Calculated properties

SrSnVO5 [C2/c] | r2SCAN+U | mean Bader atomic volume of strontium 16.7 Å^3 | mean Bader atomic volume of tin 10.0 Å^3 | mean Bader atomic volume of vanadium 8.5 Å^3 | mean Bader atomic volume of oxygen 15.0 Å^3
Cr2Ni9Zn [P4/mmm] | r2SCAN | CIELAB lightness L* 87 | a* coordinate in CIELAB color space -1 | CIE b* 4 | CIELAB chroma C* 4
SrCu<sub>2</sub>SnSe<sub>4</sub> [#23] | r2SCAN+rVV10 shifted to the HSE06 gap | n (E ∥ a, λ = 589 nm) 3.42 | refractive index n along [010] at λ = 589 nm 3.17 | n (E ∥ c, λ = 589 nm) 2.99
MgRhIrO<sub>6</sub> [#163] | r2SCAN | mean Bader atomic volume of magnesium 4.2 Å^3 | mean Bader atomic volume of rhodium 10.9 Å^3 | mean Bader atomic volume of iridium 10.8 Å^3 | mean Bader atomic volume of oxygen 10.9 Å^3
TbRuGe [#62] | r2SCAN | unscreened Drude plasma energy 2.88 eV | lowest of the three principal unscreened plasma energies 2.07 eV | lowest-energy plasmon 16.72 eV | absorptance averaged over the solar spectrum in the opaque limit 49 % | daylight transmittance of a 10 nm film 29 % | bandwidth of hyperbolic dispersion 0.00 eV
BaV(PO<sub>4</sub>)<sub>2</sub> [#2] | HSE06 | calculated E<sub>g</sub>^dir 2.67 eV
K2Ni3Se4 [Fmmm] | r2SCAN | Ni–Se nearest-neighbor distance 2.32 Å | K–Se nearest-neighbor distance 3.49 Å
CsRbNaBi [#186] | r2SCAN+rVV10 | ΔE<sub>f</sub> -0.51 eV/atom